formula; space group; system; functional; remark; formation energy per atom [eV per atom]; observed
rock-salt PbSe; -; -; DFT-PBEsol; doubtful: it includes the strain energy of another functional's geometry; -0.5; formation enthalpy = -0.5182 eV/atom
GeBiSbSe4; R3m; sheet, 1 layer; r2SCAN+rVV10; doubtful: it includes the strain energy of another functional's geometry; -0.2; -
intermetallic Ga2AlBi3; I-4m2, #119; -; MACE-MPA-0 (machine-learned potential); -; 0.0; -
Ta3SiGe5; C2, #5; -; MACE-MPA-0 (machine-learned potential); -; -0.3; -
HfZrGeSiO8; I-4; -; SevenNet-l3i5+D3(BJ) (machine-learned potential); -; -2.9; -
HfScZr2Cu4Si8; I4mm; -; PET-MAD-S 1.6 (machine-learned potential); -; -0.5; -
MgCd2O3; Cm; -; MACE-MPA-0 (machine-learned potential); -; -1.7; -
Ga3Al2Sb5 (gallium aluminum antimonide); I-4m2, #119; -; PBE+D3(BJ); doubtful: it includes the strain energy of another functional's geometry; -0.1; -
Cu2O; Pn-3m; -; DFT-PBEsol; -; -0.4; formation enthalpy = -168.6 kJ/mol (cubic)
TaTi3Zn2Si2 (tantalum titanium zinc silicide); Fmm2, #42; -; MACE-MPA-0 (machine-learned potential); -; -0.4; -
Cd3Zn2S3TeSe; P1; -; DFT-PBEsol; -; -0.6; -
Al4PBi2Sb; I-42m, #121; -; DFT-PBEsol; -; -0.1; -
Y2Ni2BiSb (yttrium nickel bismuth antimonide); R3m, #160; -; DFT-PBEsol; -; -0.8; -
intermetallic Au3AgCu2Sn2; Pm, #6; -; PET-OMAD-S (machine-learned potential); -; 0.0; -
HfZr4Se10 (hafnium zirconium selenide); R-3m, #166; -; DFT-PBE; doubtful: it includes the strain energy of another functional's geometry; -1.0; -
GeSi2N4; Pm; -; PBE+D3(BJ); doubtful: it includes the strain energy of another functional's geometry; -0.8; -
Ge3Si3N8; R-3m, #166; -; MACE-MPA-0 (machine-learned potential); -; -0.4; -
BaRh2AsP; I4mm; -; PW91; doubtful: it includes the strain energy of another functional's geometry; -0.9; -
HfZrTiN3 (hafnium zirconium titanium nitride); Imm2, #44; -; DFT-PBEsol; -; -1.9; -
Ru2PtNi; Cm; -; DFT (LDA); doubtful: it includes the strain energy of another functional's geometry; 0.1; -
Sr2ZnTeO6; Fm-3m, #225; -; MACE-MPA-0 (machine-learned potential); -; -2.2; -
InGa3AlP2As3; Cm, #8; -; PET-OMAD-S (machine-learned potential); -; -0.3; -
YScN2; P4/mmm; -; SevenNet-0+D3(BJ) (machine-learned potential); -; -1.9; -
ZnI2O6; P3; sheet, 1 layer; PBE+D3; doubtful: it includes the strain energy of another functional's geometry; -0.2; -
I-Cu2WS4; I-42m, #121; -; DFT (LDA); doubtful: it includes the strain energy of another functional's geometry; -0.5; -
ZnGePAs; R3m, #160; -; DFT (LDA); doubtful: it includes the strain energy of another functional's geometry; -0.1; -
Hf2TaS5Se; Cm, #8; -; PBE+D3(BJ); -; -1.4; -
Y2Sc2AlInN6; P2/m, #10; -; MACE-MPA-0 (machine-learned potential); -; -1.3; -
Bi2S2BrCl; Pmn21, #31; -; DFT (LDA); doubtful: it includes the strain energy of another functional's geometry; -0.8; -
Rb2KNaS6 (rubidium potassium sodium sulfide); Cm, #8; -; MACE-MPA-0+D3(BJ) (machine-learned potential); -; -0.9; -
Al2InGa3Sb6 (aluminum indium gallium antimonide); Cm, #8; -; DFT-PBEsol; -; -0.1; -
Ni12Ge2AlSi; I4/mmm, #139; -; DFT-PBE; -; -0.4; -